We ran r2SCAN on GaSb (space group F-43m) doped with 5.5×10²⁰ cm⁻³ Sn occupying 3.12% of the Sb sublattice (periodic array of neutral dopants, at the undoped r2SCAN+rVV10 lattice, no spin-orbit coupling) (remark: not checked against measurements) and found that its ΔE_VBM (doped minus undoped, host cores aligned) is 0.093 eV, its Bloch spectral weight of the VB edge is 97 %, its tin character of the valence band edge is 3.7 %, its conduction-band shift ΔE_c relative to the undoped crystal, aligned at the host cores is 0.071 eV, its unfolded weight at the conduction band edge E_c is 99 % and its Sn character of the CBM is 0.7 %.
We ran HSE06 on r²SCAN geometries on MgZnO2 (Pmc21) with 12.5% of the Zn sites occupied by Al (2.6×10²¹ cm⁻³) (ordered alloy, periodic array of neutral dopants, at the undoped r2SCAN lattice, no spin-orbit coupling) (remark: not checked against measurements) and found that its ΔE_VBM (doped minus undoped, host cores aligned) is -0.113 eV, its Bloch spectral weight of the VB edge is 82 %, its aluminum character of the valence band edge is 0.1 %, its conduction-band shift ΔE_c relative to the undoped crystal, aligned at the host cores is -0.347 eV, its unfolded weight at the conduction band edge E_c is 99 % and its Al character of the CBM is 2.4 %.